Rh$_{5}$NiV$_{2}$ (space group No. 139) by r2SCAN => interband ε2 (0.5 eV) 66, interband ε2 (0.75 eV) 69, interband ε2 (1 eV) 84, interband ε2 (1.25 eV) 78, interband ε2 (1.5 eV) 69, interband ε2 (2 eV) 60
Zr3TaC4 (space group Pm-3m) by r2SCAN => interband ε2 (3 eV) 12, interband ε2 (5 eV) 12